Simulation summary

Task: estimate the r2SCAN+rVV10 result for RbK2In3I6 in C2/m.
Answer: n(Rb 4p) per atom summed over filled states 6.0, occupied Rb 4p band center relative to the valence band maximum -10.49 eV, n(K 3p) per atom summed over filled states 6.0, occupied K 3p band center relative to the valence band maximum -13.40 eV, n(In 5s) per atom summed over filled states 2.0 and occupied In 5s band center relative to the valence band maximum -2.56 eV

Q: What does r2SCAN+rVV10 give for KZnSnTe3 in P21/m?
A: The n(Sn 5p) per atom summed over filled states is 2.1, the n(Te 5s) per atom summed over filled states is 1.8, the tellurium 5s band centre (filled states only, Fermi level at zero) is -11.04 eV, the n(Te 5p) per atom summed over filled states is 4.7 and the tellurium 5p band centre (filled states only, Fermi level at zero) is -2.36 eV.

Task: estimate the DFT-r2SCAN result for S4SnY5 in I4/m, #87.
Answer: n(Y 4d) per atom summed over filled states 2.1, n(Sn 5s) per atom summed over filled states 1.3, tin 5s band centre (filled states only, Fermi level at zero) -7.96 eV, n(Sn 5p) per atom summed over filled states 3.2, tin 5p band centre (filled states only, Fermi level at zero) -2.15 eV and n(S 3p) per atom summed over filled states 4.7

Q: What does r2SCAN+rVV10 give for Br2I4Na3Sc in C2, #5?
A: The n(Sc 3d) per atom summed over filled states is 1.6, the n(I 5p) per atom summed over filled states is 5.5, the occupied I 5p band center relative to the valence band maximum is -1.21 eV, the n(Br 4p) per atom summed over filled states is 5.6 and the occupied Br 4p band center relative to the valence band maximum is -2.13 eV.

Task: estimate the DFT-r2SCAN result for Ta2BSb in P63/mmc.
Answer: n(Ta 5d) per atom summed over filled states 4.0, tantalum 5d band centre (filled states only, Fermi level at zero) -3.07 eV, n(B 2p) per atom summed over filled states 2.6, boron 2p band centre (filled states only, Fermi level at zero) -3.40 eV, n(Sb 5s) per atom summed over filled states 1.5 and antimony 5s band centre (filled states only, Fermi level at zero) -10.22 eV

Task: estimate the DFT-r2SCAN result for Bi3Ca2Pd4 in Cmce, #64.
Answer: n(Pd 4d) per atom summed over filled states 9.5, palladium 4d band centre (filled states only, Fermi level at zero) -3.01 eV, n(Bi 6s) per atom summed over filled states 1.8, bismuth 6s band centre (filled states only, Fermi level at zero) -11.29 eV, n(Bi 6p) per atom summed over filled states 3.6 and bismuth 6p band centre (filled states only, Fermi level at zero) -3.36 eV

Task: estimate the r2SCAN+rVV10 result for F6PaRb in Cmme, #67.
Answer: n(Rb 4p) per atom summed over filled states 6.0, occupied Rb 4p band center relative to the valence band maximum -6.82 eV, n(Pa 6d) per atom summed over filled states 1.3, occupied Pa 6d band center relative to the valence band maximum -2.70 eV, n(Pa 5f) per atom summed over filled states 1.3 and occupied Pa 5f band center relative to the valence band maximum -1.45 eV

Q: What does r2SCAN+rVV10 give for C12H10MgO5S in C2/c, #15?
A: The n(S 3p) per atom summed over filled states is 1.7 and the occupied S 3p band center relative to the valence band maximum is -7.62 eV.

Task: estimate the DFT-r2SCAN result for InScTiZr in P4/nmm, #129.
Answer: n(Sc 3d) per atom summed over filled states 1.9, scandium 3d band centre (filled states only, Fermi level at zero) -1.11 eV, n(Zr 4d) per atom summed over filled states 3.2, zirconium 4d band centre (filled states only, Fermi level at zero) -1.36 eV, n(Ti 3d) per atom summed over filled states 2.8 and titanium 3d band centre (filled states only, Fermi level at zero) -1.16 eV

Q: What does DFT-r2SCAN give for EuGe2O7Th in C2, #5?
A: The n(O 2p) per atom summed over filled states is 4.9 and the oxygen 2p band centre (filled states only, Fermi level at zero) is -6.26 eV.

Task: estimate the DFT-r2SCAN result for La2Sn4Y3 in P21/c, #14.
Answer: n(Sn 5s) per atom summed over filled states 1.4, tin 5s band centre (filled states only, Fermi level at zero) -7.13 eV, n(Sn 5p) per atom summed over filled states 3.1 and tin 5p band centre (filled states only, Fermi level at zero) -1.80 eV

Task: estimate the DFT-r2SCAN result for Ac3O10Ru2 in C2/m, #12.
Answer: n(O 2p) per atom summed over filled states 4.7 and oxygen 2p band centre (filled states only, Fermi level at zero) -2.72 eV

Task: estimate the r2SCAN+U result for helvine (Be3Mn4O12SSi3).
Answer: n(S 3p) per atom summed over filled states 5.2 and occupied S 3p band center relative to the valence band maximum -1.81 eV

Task: estimate the r2SCAN+U result for Sr3LaFe2Ta2O12 in P1.
Answer: n(Ta 5d) per atom summed over filled states 2.4, occupied Ta 5d band center relative to the valence band maximum -5.57 eV, n(O 2p) per atom summed over filled states 5.1 and occupied O 2p band center relative to the valence band maximum -4.14 eV

Q: What does r2SCAN+rVV10 give for ZnPt(NH3)4(C2O4)2·4H2O in Immm, #71?
A: The n(N 2p) per atom summed over filled states is 4.3, the occupied N 2p band center relative to the valence band maximum is -6.02 eV, the n(H 1s) per atom summed over filled states is 0.4, the occupied H 1s band center relative to the valence band maximum is -7.31 eV, the n(Zn 3d) per atom summed over filled states is 10 and the occupied Zn 3d band center relative to the valence band maximum is -4.03 eV.

Q: What does DFT-r2SCAN give for AgBaGa2Ir in P4/mmm, #123?
A: The n(Ga 4s) per atom summed over filled states is 1.4, the gallium 4s band centre (filled states only, Fermi level at zero) is -6.55 eV, the n(Ga 4p) per atom summed over filled states is 2.3 and the gallium 4p band centre (filled states only, Fermi level at zero) is -2.99 eV.